Task: estimate the LAK on r²SCAN geometries result for an O atom (bonded to 1 In and 2 Zn; to 1 In and 3 Zn without the defect; 3.55 Å from the defect) at an O vacancy holding two H (charge +2; as one H on metal and a hydroxyl; the missing O was bonded to 2 In, 1 Ga and 1 Zn; nearest metals Ga at 1.7 Å, Zn at 2.2 Å, In at 2.3 Å, In at 2.3 Å and In at 3.7 Å) in non-crystalline InGaZnO<sub>4</sub> formed by cooling at 270 kelvin per picosecond (remark: such values missed their lab check; a learned potential made the glass).
Answer: quadrupole coupling C_Q of ¹⁷O 4.08 MHz

Q: What does r²SCAN give for an O atom (bonded to 2 Ga and 2 Zn at 1.83 to 2.16 Å) in amorphous In-Ga-Zn oxide (In:Ga:Zn = 3:2:1) (defect-free, quenched sample 1) (remark: such values missed their lab check; a learned potential made the glass)?
A: The quadrupole coupling C_Q of ¹⁷O is -3.12 MHz and the field-gradient asymmetry η is 0.28.

Q: What does r²SCAN with semicore states give for an O atom (bonded to 1 In and 2 Ga at 1.82 to 2.13 Å) in amorphous In-Ga-Zn oxide (In:Ga:Zn = 2:2:1) (defect-free, quenched sample 8) (remark: such values missed their lab check; a learned potential made the glass)?
A: The quadrupole coupling C_Q of ¹⁷O is 5.27 MHz.

Q: What does LAK on r²SCAN geometries give for an O atom (bonded to 2 Ga and 1 Zn; 2.75 Å from the defect) at an O vacancy holding one H (charge +1; as H on metal; the missing O was bonded to 2 Ga and 2 Zn; nearest metals Ga at 1.8 Å, Zn at 2.0 Å, Ga at 2.5 Å, Zn at 2.7 Å and Zn at 2.9 Å) in amorphous Ga-Zn mixed oxide with a molar Ga-to-Zn ratio of 1:1 (remark: such values missed their lab check; a learned potential made the glass)?
A: The quadrupole coupling C_Q of ¹⁷O is -3.63 MHz.

Task: estimate the r²SCAN with semicore states result for an O atom (bonded to 3 In and 1 Zn at 1.93 to 2.28 Å) (the higher in coupling of 2 such) in amorphous In-Ga-Zn oxide (In:Ga:Zn = 5:1:3) (defect-free, quenched sample 1) (remark: such values missed their lab check; a learned potential made the glass).
Answer: quadrupole coupling C_Q of ¹⁷O 1.98 MHz

Task: estimate the r²SCAN result for an O atom (bonded to 1 Ga and 3 Zn; 2.90 Å from the defect) at an O vacancy (charge +2; the missing O was bonded to 1 In, 1 Ga and 2 Zn; nearest metals Zn at 1.7 Å, In at 2.3 Å, Ga at 2.5 Å, Zn at 3.1 Å and Zn at 3.3 Å) in amorphous In-Ga-Zn oxide (In:Ga:Zn = 1:1:2) (remark: such values missed their lab check; a learned potential made the glass; includes a lasting rearrangement of the glass).
Answer: quadrupole coupling C_Q of ¹⁷O 2.71 MHz and field-gradient asymmetry η 0.72

Q: What does HSE06 on r²SCAN geometries give for an O atom (bonded to 4 Ga; to 3 Ga without the defect; 3.63 Å from the defect) at interstitial H (charge -1; as H on metal; nearest metals Ga at 1.7 Å, Ga at 1.8 Å, Ga at 2.3 Å, Ga at 2.8 Å and In at 3.3 Å) in amorphous In-Ga oxide (In:Ga = 1:5) (remark: such values missed their lab check; a learned potential made the glass; usually not the lowest form at this charge)?
A: The quadrupole coupling C_Q of ¹⁷O is 2.21 MHz.

Q: What does r²SCAN give for an O atom (bonded to 4 In at 2.09 to 2.26 Å) in a-In–Ga–Zn–O with cation ratio In:Ga:Zn = 10:1:1 (defect-free quenched configuration #2) (remark: such values missed their lab check; a learned potential made the glass)?
A: The quadrupole coupling C_Q of ¹⁷O is 1.15 MHz and the field-gradient asymmetry η is 0.69.

Q: What does r²SCAN give for an O atom (bonded to 3 In and 1 Ga at 1.93 to 2.43 Å) in amorphous In-Ga mixed oxide with a molar In-to-Ga ratio of 1:1 (defect-free quenched configuration #2) (remark: such values missed their lab check; a learned potential made the glass)?
A: The quadrupole coupling C_Q of ¹⁷O is -4.14 MHz and the field-gradient asymmetry η is 0.41.

Task: estimate the r²SCAN result for an O atom (bonded to 2 Ga and 1 Zn; 3.71 Å from the defect) at interstitial H (charge +1; as a hydroxyl; nearest metals Ga at 2.3 Å, Zn at 2.4 Å, Ga at 2.5 Å, Zn at 2.7 Å and Ga at 2.9 Å) in a-In–Ga–Zn–O with cation ratio In:Ga:Zn = 1:2:1 (remark: such values missed their lab check; a learned potential made the glass).
Answer: quadrupole coupling C_Q of ¹⁷O 5.28 MHz and field-gradient asymmetry η 0.76

Task: estimate the r²SCAN result for an O atom (bonded to 1 In, 1 Ga and 2 Zn; 3.01 Å from the defect) at interstitial H (charge -1; as a hydroxyl; nearest metals Zn at 2.3 Å, Zn at 2.5 Å, In at 2.5 Å, In at 2.8 Å and Ga at 3.0 Å) in a-In–Ga–Zn–O with cation ratio In:Ga:Zn = 3:1:1 (remark: such values missed their lab check; a learned potential made the glass; metals trap two of the electrons, and in HSE06 such forms are almost never as stable as charge +1; includes a lasting rearrangement of the glass).
Answer: quadrupole coupling C_Q of ¹⁷O -2.89 MHz and field-gradient asymmetry η 0.87

Task: estimate the r²SCAN result for an O atom (bonded to 2 In and 1 Ga at 1.84 to 2.15 Å) (the higher in coupling of 2 such) in amorphous In-Ga mixed oxide with a molar In-to-Ga ratio of 3:1 (defect-free quenched configuration #3) (remark: such values missed their lab check; a learned potential made the glass).
Answer: quadrupole coupling C_Q of ¹⁷O 4.93 MHz and field-gradient asymmetry η 0.55

Q: What does HSE06 on r²SCAN geometries give for an O atom (bonded to 1 In and 3 Zn; 3.02 Å from the defect) at interstitial H (charge -1; as H on metal; nearest metals Zn at 1.7 Å, In at 1.9 Å, Zn at 2.5 Å, In at 2.9 Å and Zn at 3.2 Å) in a-In–Ga–Zn–O with cation ratio In:Ga:Zn = 1:1:4 (remark: such values missed their lab check; a learned potential made the glass; usually not the lowest form at this charge)?
A: The quadrupole coupling C_Q of ¹⁷O is -2.12 MHz.

Task: estimate the HSE06 on r²SCAN geometries result for an O atom (bonded to 2 In, 1 Ga and 1 Zn at 2.08 to 2.14 Å) in a-In–Ga–Zn–O with cation ratio In:Ga:Zn = 5:1:6 (defect-free quenched configuration #4) (remark: such values missed their lab check; a learned potential made the glass).
Answer: quadrupole coupling C_Q of ¹⁷O -2.83 MHz

Task: estimate the r²SCAN result for an O atom (bonded to 2 In and 1 Ga; 2.97 Å from the defect) at interstitial H (charge +1; as a hydroxyl; nearest metals In at 2.5 Å, In at 2.7 Å, Ga at 3.0 Å, In at 3.2 Å and In at 3.3 Å) in a-In–Ga–Zn–O with cation ratio In:Ga:Zn = 1:4:1 (remark: such values missed their lab check; a learned potential made the glass).
Answer: quadrupole coupling C_Q of ¹⁷O 4.44 MHz and field-gradient asymmetry η 0.58

Q: What does HSE06 on r²SCAN geometries give for an O atom (bonded to 3 In and 1 Zn at 1.96 to 2.22 Å) in amorphous In-Ga-Zn oxide (In:Ga:Zn = 2:1:3) (defect-free, quenched sample 1) (remark: such values missed their lab check; a learned potential made the glass)?
A: The quadrupole coupling C_Q of ¹⁷O is -2.27 MHz.